Computed values

Calculations on Hf2TeO6 in C2/c, monoclinic with r2SCAN+rVV10 yield a density ρ of 8.93 g/cc, an E_compound − E_competing phases of 156 meV atom⁻¹ and a cohesive energy of 6.47 eV atom⁻¹. Calculations on a (103)-oriented HfTi2C3 surface in Immm, orthorhombic with r²SCAN yield a surface energy γ of 1.77 J/m². With r2SCAN+U, we obtain for Fe2VO5 in P4_122, tetragonal a magnetization M of 0.00 μB/atom. Calculations on GeSi2O6 in P3212 with r²SCAN yield a mean atomic volume of 12.9 A^3/atom. With r²SCAN, we obtain for a (010)-oriented Li2RuNbO6 surface in Pc, monoclinic a surface energy γ of 1.21 J/m². With HSE, we obtain for RbNaMn2P2 in P4/nmm, tetragonal a computed lowest direct bandgap of 1.89 eV. With r²SCAN, we obtain for Zr2ZnN in Cmcm a bulk modulus K of 150 GPa. With r2SCAN+rVV10, we obtain for Hg3As4O12Br2 in P-1, triclinic a magnetization M of 0.00 μB/atom. Calculations on TiMoPt2 in Cmcm, orthorhombic with r²SCAN yield a density ρ of 14.57 g/cc, an E_compound − E_competing phases of 37 meV atom⁻¹, a cohesive energy of 6.12 eV atom⁻¹ and a DOS at EF of 0.44 per eV per atom. With r²SCAN, we obtain for Sr2TiReO6 in Fm-3m an enthalpy of formation of -2.90 eV atom⁻¹. With r²SCAN, we obtain for TaNbC2 in P63/mmc a mean atomic volume of 11.1 A^3/atom. Calculations on Ba3N2 in R-3c, rhombohedral with r²SCAN yield a mean atomic volume of 26.5 A^3/atom. Calculations on CaRh2O4 in Pnma, orthorhombic with r²SCAN yield a density ρ of 6.74 g/cc and a cohesive energy of 5.12 eV atom⁻¹. Calculations on Sr5CoP4 in P-1, triclinic with r²SCAN (remark: the magnetic order is undecided) yield a site magnetic moment (max.) of 0.79 μ_B, a μ_0M_s of 0.03 T, an absolute value of the spin polarization at EF of 33 % and a lowest energy among non-FM spin configurations, referenced to FM of 1 meV per magnetic atom. Calculations on SrB2O3(OH)2 in Cm, monoclinic with r2SCAN+rVV10 yield a density ρ of 3.21 g/cc, an E_compound − E_competing phases of 44 meV atom⁻¹ and a cohesive energy of 5.73 eV atom⁻¹. With r²SCAN, we obtain for Hf5C2 in R-3m, rhombohedral a magnetization M of 0.00 μB/atom. Calculations on Ti2AuGa in I4/mmm, tetragonal with r²SCAN yield an enthalpy of formation of -0.52 eV atom⁻¹. Calculations on Na2SnOsO6 in C2/m, monoclinic with r²SCAN yield a bulk modulus K of 89 GPa. With r2SCAN+U, we obtain for Ni2VO4 in Cmmm a site magnetic moment (max.) of 1.67 μ_B, a μ_0M_s of 0.00 T and a lowest energy among non-FM spin configurations, referenced to FM of -69.3 meV per magnetic atom. Calculations on Co9Si4B2 in I-42m, tetragonal with r²SCAN yield a bulk modulus K of 238 GPa. Calculations on AuBe5-type ZrCu5 with r²SCAN yield an enthalpy of formation of -0.14 eV atom⁻¹. With r2SCAN+rVV10, we obtain for a (100)-oriented Mg2BeB2C3 surface in Amm2, orthorhombic a surface energy γ of 1.59 J/m². Calculations on Sn4C in Cmcm, orthorhombic with r²SCAN yield a magnetization M of 0.00 μB/atom. With r2SCAN+rVV10, we obtain for NiHf2GeTe5 in P-3m1, trigonal a density ρ of 7.72 g/cc, an E_compound − E_competing phases of 20 meV atom⁻¹, a cohesive energy of 4.58 eV atom⁻¹ and a DOS at EF of 0.25 per eV per atom. With r²SCAN, we obtain for Ta3V in Pm a density ρ of 14.38 g/cc, an E_compound − E_competing phases of 30 meV atom⁻¹, a cohesive energy of 7.16 eV atom⁻¹ and a DOS at EF of 0.76 per eV per atom. Calculations on WNF in P-62m with r²SCAN yield a density ρ of 9.01 g/cc, an E_compound − E_competing phases of 271 meV atom⁻¹, a cohesive energy of 5.72 eV atom⁻¹ and a DOS at EF of 0.32 per eV per atom. Calculations on Cu3Ti2TaO8 in P2/m, monoclinic with r²SCAN yield a density ρ of 5.52 g/cc, an E_compound − E_competing phases of 93 meV atom⁻¹ and a cohesive energy of 5.97 eV atom⁻¹. Calculations on NiPdF4 in P4/mmm, tetragonal with r2SCAN+U yield a magnetization M of 0.00 μB/atom. Calculations on Y2FeMoO6 in P2_1/c, monoclinic with r2SCAN+U yield a shear modulus G of 65 GPa and a Young's modulus of 172 GPa. Calculations on ScHf2N in C2/m, monoclinic with r²SCAN yield an enthalpy of formation of -1.08 eV atom⁻¹. Calculations on ZnMnO2 in Pna2_1, orthorhombic with r2SCAN+U yield a bulk modulus K of 134 GPa. With r²SCAN, we obtain for a (120)-oriented W2Fe6C surface in Pmmm, orthorhombic a WF of 4.35 eV.